Computed values

PBEsol, harmonic, on the crystal relaxed again in that run on K3GdF6 [P2_1/c, monoclinic] (remark: without LO-TO splitting) finished: ω_max(Γ) = 453 cm-1
PBE+D3 run on zinc-blende ZnS finished: computed Eg = 2.18 eV; vs experiment: band gap = 3.6 eV (β, 0 K)